Within r2SCAN+rVV10, LaRhSb [I41md] is found to have a reflectivity (450 nm) of 39 %, a reflectivity (550 nm) of 46 %, a reflectivity (633 nm) of 56 % and a reflectivity (650 nm) of 57 %.
Within r²SCAN, VNi$_{12}$Ge$_3$ [P4/mmm] is found to have a reflectivity (450 nm) of 61 %, a reflectivity (550 nm) of 68 %, a reflectivity (633 nm) of 69 % and a reflectivity (650 nm) of 70 %.
Ca$_2$Zn$_6$Sn [P-3m1] was studied in r²SCAN, where its reflectivity (450 nm) equals 64 %, its reflectivity (550 nm) equals 71 %, its reflectivity (633 nm) equals 75 % and its reflectivity (650 nm) equals 75 %.
Within r²SCAN, AgIn [P2$_1$/m] is found to have a reflectivity (450 nm) of 81 %, a reflectivity (550 nm) of 78 %, a reflectivity (633 nm) of 79 % and a reflectivity (650 nm) of 79 %.